First-principles data

* Cr2O3 (R-3c): HSEsol unit-cell edge length a 4.905 Å, lattice parameter c 13.489 Å [observed: a = 4.96, c = 13.587 Å (powder, 293 K)]